DFT results

Task: estimate the ωB97X-D3(BJ) result for the product complex of the gas-phase ligand exchange SiH3N(CH3)2 + In(CH3)3 → SiH2(CH3)(N(CH3)2) + InH(CH3)2 (singlet spin state).
Answer: r_Si–H (bond cleaved in the reaction) 3.20 Å, MBO of the Si–H bond that breaks in the reaction 0.03, r_In–C (bond cleaved in the reaction) 3.68 Å, MBO of the In–C bond that breaks in the reaction 0.00, Si–C distance (bond formed in the reaction) 1.86 Å and bond order (Mayer) of the Si–C bond formed on going from reactants to products 1.15

Task: estimate the B3LYP-D4/C-PCM result for the first intermediate in the aqueous cleavage of the Si-H bond of SiH(NH2)2-H (a cluster model of hydrogen-rich nitride or polysilazane) by HF (3 further explicit waters, etchant at 1 mol/L, associative path; at this point: adduct).
Answer: length of the Si–H bond to the leaving group 1.482 Å, silicon–fluorine distance in the new bond 1.738 Å and bond angle between the newly attached and departing groups 93 degrees